| crystal | theory | Hirshfeld charge on the Si in the product [e] | Hirshfeld charge on the Ge in the product [e] |
|---|---|---|---|
| gas-phase insertion pathway from SiHCl3 + GeH2 to GeH3SiCl3 | ωB97X-D3(BJ) | 0.26 | 0.19 |